DFT results

BaSrSi2O6 (C2/c) was studied in DFT (r2SCAN), where its E_f equals -3.16 eV per atom.
triclinic Ta2Hf2O9 (P-1) was studied in DFT-PBE, where its volume equals 12.0 Å3/atom.
Cr5V3O16 (P1) was studied in r2SCAN+U, where its maximum local moment m_max equals 2.27 μ_B, its μ_0M_s equals 0.65 T, its absolute DOS spin polarization at EF equals 100 % and its FM stabilisation energy against the most favourable competing order equals 13 meV per magnetic atom.
orthorhombic AlGa2N3 (Cmc21) was studied in DFT (r2SCAN), where its net spin moment equals 0.00 Bohr magnetons per atom.